{"compound": "orthorhombic SbNbTe4", "space_group": "Pmn2_1", "system": "two-dimensional (2D) nanosheet, thickness 1 layer", "method": "PBE+D3(BJ)", "cleavage energy [J/m^2]": 0.53}
{"compound": "rhombohedral Ti4CN3", "space_group": "R-3m", "method": "PBE", "D(E) averaged from about 0.2 eV below to about 0.2 eV above EF [states/eV per atom]": 0.371}
{"compound": "orthorhombic CoNi2Cu3(110) surface", "space_group": "Pmmm", "system": "film 6.2 angstroms in thickness", "method": "PBE", "D(E) averaged from about 0.2 eV below to about 0.2 eV above EF [states/eV per atom]": 0.960, "spin polarisation of the electronic states near the Fermi level [%]": -63.15, "maximum atom-resolved spin moment [μ_B]": 1.867}
{"compound": "tetragonal CdTeMoO6", "space_group": "P-42_1m", "system": "two-dimensional (2D) nanosheet, thickness 1 layer", "method": "optB88-vdW", "remark": "doubtful", "hole conductivity effective mass (directional harmonic mean) [m_e]": 2.493}